First-principles data

tetragonal MgZnSe2 [P-4m2], As_Se center, alloy with ordered site occupancies; HSE06 hybrid DFT; As–Se nearest-neighbour bond length for charge +4: 2.38 angstrom; distance of the As atom from the lattice site, charge +4: 1.87 angstrom; As–Se nearest-neighbour bond length for charge +3: 2.44 angstrom; distance of the As atom from the lattice site, charge +3: 1.60 angstrom; As–Zn nearest-neighbour bond length for charge +1: 2.46 angstrom; distance of the As atom from the lattice site, charge +1: 0.63 angstrom